r2SCAN run on Pt₃Mg₂Y₃ [#193] finished: d_NN(Y–Pt) = 2.83 Å, smallest magnesium–magnesium separation d_min = 2.88 Å
r2SCAN+rVV10 run on HfU₂Rb₂Se₆ [#12] finished: d_NN(Hf–Se) = 2.71 Å, d_NN(U–Se) = 2.92 Å, d_NN(Rb–Se) = 3.39 Å
r2SCAN run on ZrCs₃F₇ [#8] finished: d_NN(Zr–F) = 2.04 Å, d_NN(Cs–F) = 2.89 Å
r2SCAN run on TaNb2Ru [P4/mmm] finished: d_NN(Nb–Ru) = 2.77 Å, d_NN(Ta–Nb) = 2.82 Å
r2SCAN+rVV10 run on ordered FrBr₀.₅Cl₃.₅ [#139] finished: smallest chlorine–chlorine separation d_min = 2.29 Å, d_NN(Br–Cl) = 2.40 Å, d_NN(Fr–Cl) = 3.86 Å
r2SCAN run on AlAg₃Y₄ [#25] finished: d_NN(Ag–Al) = 2.87 Å, smallest silver–silver separation d_min = 2.92 Å, d_NN(Y–Ag) = 3.07 Å
r2SCAN run on CsLuTe3O8 [R-3] finished: d_NN(Te–O) = 1.85 Å, d_NN(Lu–O) = 2.21 Å, d_NN(Cs–O) = 3.11 Å
r2SCAN run on CoNi2 [C2/m] finished: smallest cobalt–cobalt separation d_min = 2.28 Å, d_NN(Co–Ni) = 2.34 Å
r2SCAN run on Ca3Zn3Al [Cmcm] finished: smallest zinc–zinc separation d_min = 2.60 Å, d_NN(Zn–Al) = 2.62 Å, d_NN(Ca–Zn) = 3.08 Å
r2SCAN run on Ga₃ZnMg₃Ge₂ [#189] finished: d_NN(Ga–Ge) = 2.61 Å, d_NN(Zn–Ga) = 2.64 Å, d_NN(Mg–Zn) = 2.79 Å
r2SCAN+U+rVV10 run on MnSrRbBr₅ [#15] finished: d_NN(Mn–Br) = 2.51 Å, d_NN(Sr–Br) = 2.91 Å, d_NN(Rb–Br) = 3.31 Å
r2SCAN+rVV10 run on C₁₂H₆N₂S₃ [#2] finished: d_NN(C–H) = 1.08 Å, d_NN(C–N) = 1.31 Å, smallest carbon–carbon separation d_min = 1.37 Å, d_NN(C–S) = 1.71 Å
r2SCAN+rVV10 run on Rb₆I₃Br₂Cl [#12] finished: d_NN(Rb–Cl) = 3.34 Å, d_NN(Rb–Br) = 3.43 Å, d_NN(Rb–I) = 3.60 Å
r2SCAN run on MnNa₂Ge₂S₆ [#9] finished: d_NN(Ge–S) = 2.16 Å, d_NN(Mn–S) = 2.41 Å, d_NN(Na–S) = 2.81 Å
r2SCAN run on Rh₆Fe₅V [#10] finished: d_NN(Fe–Rh) = 2.57 Å, d_NN(V–Rh) = 2.61 Å
r2SCAN run on Ti₆BSe₂ [#189] finished: d_NN(Ti–B) = 2.32 Å, d_NN(Ti–Se) = 2.62 Å
r2SCAN run on Pd₁₀Mg₅Si₁₆ [#216] finished: smallest silicon–silicon separation d_min = 2.36 Å, d_NN(Pd–Si) = 2.39 Å, d_NN(Mg–Pd) = 2.77 Å
r2SCAN+rVV10 run on InSrKAs₂ [#12] finished: d_NN(In–As) = 2.65 Å, d_NN(Sr–As) = 3.05 Å, d_NN(K–As) = 3.27 Å
r2SCAN run on Au₃Pt₂Pd₂ [#12] finished: smallest platinum–platinum separation d_min = 2.73 Å, d_NN(Pd–Au) = 2.76 Å, smallest gold–gold separation d_min = 2.82 Å
r2SCAN run on FeCr₃Ti₂ [#166] finished: smallest chromium–chromium separation d_min = 2.39 Å, d_NN(Cr–Fe) = 2.45 Å, d_NN(Ti–Fe) = 2.80 Å
r2SCAN run on Sc₂Zn₅Ba₃O₁₁ [#216] finished: d_NN(Zn–O) = 1.92 Å, d_NN(Sc–O) = 2.13 Å, d_NN(Ba–O) = 2.74 Å
r2SCAN run on In₃PtIrY₃ [#174] finished: d_NN(Y–Ir) = 2.89 Å, d_NN(Y–Pt) = 2.97 Å, d_NN(Ir–In) = 3.00 Å
r2SCAN run on ScB12C2 [Imma] finished: smallest boron–boron separation d_min = 1.64 Å, d_NN(B–C) = 1.64 Å, d_NN(Sc–C) = 2.38 Å
r2SCAN+rVV10 run on C₆H₁₇Ag₂N₃O₅S₂ [#4] finished: d_NN(Ag–S) = 2.45 Å
r2SCAN run on Al₂Ga₂Bi₂O₉ [#55] finished: d_NN(Al–O) = 1.74 Å, d_NN(Ga–O) = 1.93 Å, d_NN(Bi–O) = 2.15 Å
r2SCAN+U run on FeBO₃ [#194] finished: d_NN(B–O) = 1.37 Å, d_NN(Fe–O) = 2.01 Å
r2SCAN run on CuSrSbS₃ [#11] finished: d_NN(Cu–S) = 2.38 Å, d_NN(Sb–S) = 2.74 Å, d_NN(Sr–S) = 3.03 Å
r2SCAN run on CrCmO₄Cl [#12] finished: d_NN(Cr–O) = 1.61 Å, minimum Cm–O interatomic distance = 2.38 Å, minimum Cm–Cl interatomic distance = 2.76 Å
r2SCAN+rVV10 run on Bi₂AuK₂Rb₃ [#166] finished: d_NN(Au–Bi) = 2.74 Å, d_NN(K–Bi) = 3.59 Å, d_NN(Rb–Au) = 3.63 Å, d_NN(Rb–K) = 3.81 Å
r2SCAN+rVV10 run on Rb3Nd2AcSe6 [C2/m] finished: d_NN(Nd–Se) = 2.99 Å, d_NN(Ac–Se) = 3.10 Å, d_NN(Rb–Se) = 3.39 Å
r2SCAN run on Sc₄YO [#63] finished: d_NN(Sc–O) = 2.20 Å, d_NN(Y–Sc) = 2.93 Å
r2SCAN run on Er2FeSi2 [C2/m] finished: d_NN(Fe–Si) = 2.37 Å, smallest silicon–silicon separation d_min = 2.47 Å, d_NN(Er–Si) = 2.87 Å